the reaction CHNH* → HCN* + H* on Ru(10-11) / optB88-vdW//rev-vdW-DF2 (remark: not checked against measurements) / ΔEr (each adsorbed species calculated separately) 0.04 eV
Mo–CH3NCH2 bond cleavage in adsorbed Mo(CH3NCH2), giving Mo* + CH3NCH2*, on Mo(321) / RPBE//rev-vdW-DF2 (remark: this method puts whole depositions too far uphill) / ΔEr (each adsorbed species calculated separately) 0.12 eV